First-principles data

formula & space group & method & remark & Pt$_3$Sn$_4$–Pd$_3$Sn$_4$ mixing energy (R$\bar{3}$m endmembers as reference) [meV atom⁻¹] \\
\hline
Pd$_2$PtSn$_4$ & C2/m & r²SCAN & doubtful: it includes the strain energy of another functional's geometry & 0.617 \\
Pd$_5$PtSn$_8$ & P2/m & r²SCAN & doubtful: it includes the strain energy of another functional's geometry & 0.885 \\